Task: estimate the transition-state theory on RPBE//r2SCAN+rVV10 result for the reaction C2H2(g) → C2H2* (addition to dangling bonds; one C atom bonds to each site) at neighbouring atoms of two dimers in one row (bare Si and bare Si) on clean Si(001)-2×1 (2.36 nm² cell) (remark: r2SCAN+rVV10 missed its lab check on barriers; a barrierless path may exist; a higher saddle may lie on the way; a state with two lone dangling bonds may have a lower, spin-polarized form; other bonds change too; the saddle may be that of another motion).
Answer: log10 of the rate of crossing the barrier in s⁻¹ (from the gas at 1 Torr, per free site, 800 °C) 2.9, log10 of the rate of crossing the barrier in s⁻¹ (from the gas at 1 Torr, per free site, 1000 °C) 2.9, log10 of the rate constant of crossing the barrier in s⁻¹ (from the start of the path, 400 °C) 10.3, log10 of the rate constant of crossing the barrier in s⁻¹ (from the start of the path, 600 °C) 11.1, log10 of the rate constant of crossing the barrier in s⁻¹ (from the start of the path, 800 °C) 11.6 and log10 of the rate constant of crossing the barrier in s⁻¹ (from the start of the path, 1000 °C) 12.0